* methylated a-SiO₂ slab modeling SiOCH, bearing 2.8 Si-CH₃ groups and 1.4 OH groups per nm², bis(ethylcyclopentadienyl)ruthenium adsorbed on a full inhibitor layer of acetic acid (bound by AcOH + OH* → C2H3O2* + H2O; 0.7 per nm²), cell footprint 1.45 nm²: transition-state theory on optB88-vdW//r2SCAN+rVV10 (remark: not checked against measurements; one patch of a glass that a learned potential made; the slab may have a lower form; with estimated vibrations) Arrhenius parameter Ea of molecular desorption at 250 °C 0.83 eV, log10 k_des (k_des in s⁻¹) for desorption of the intact molecule at 150 °C 8.3, log10 k_des (k_des in s⁻¹) for desorption of the intact molecule at 250 °C 10.2, log10 k_des (k_des in s⁻¹) for desorption of the intact molecule at 350 °C 11.5